Simulation summary

* InAuPtSr (R3m): SevenNet-l3i5 (machine-learned potential) GH 19.61 GPa, modulus of elasticity (Hill average) 53.09 GPa, stiffness matrix element C11 109.8 GPa, stiffness matrix element C12 74.53 GPa, stiffness matrix element C13 34.93 GPa, stiffness matrix element C33 69.28 GPa
* Ga₂AlInSb₄ (I-4): PET-OMAD-S+D3(BJ) (machine-learned potential) GH 24.96 GPa, modulus of elasticity (Hill average) 64.44 GPa, maximum zone-centre phonon frequency ω_max of the modelled cell 309.6 cm⁻¹, ΔH_mix relative to InAl₃Sb₄ (I-42m) and InGa₃Sb₄ (I-42m) 1.292 meV atom⁻¹, ν_VRH 0.291, Vickers hardness HV from an empirical formula 3.768 GPa
* SrSi₄O₉ (C2): MACE-MPA-0 (machine-learned potential) GH 80.67 GPa, modulus of elasticity (Hill average) 204.3 GPa, ν_VRH 0.266, vL (polycrystal) 8.372 km/s, polycrystalline shear wave velocity 4.725 km/s, Debye temperature derived from elastic moduli 697.5 K
* Ru₃Ta₂Ti (P4/mmm): PET-OMAD-S (machine-learned potential) GH 72.77 GPa, modulus of elasticity (Hill average) 198.3 GPa, stiffness matrix element C11 343.7 GPa, stiffness matrix element C12 149.0 GPa, stiffness matrix element C13 219.3 GPa, stiffness matrix element C33 300.3 GPa